monoclinic BiAuBr6 in C2/c | r²SCAN+rVV10 | calculated band gap 1.47 eV
tetragonal Na2PbHfF8 in I-4 | HSE | calculated band gap 7.14 eV